Formula & Symmetry & Method & Remark & Maximum site-projected spin moment [μB] \\
\hline
ScNiF5 & C2/c & r2SCAN-L & not the ground state & 1.737 \\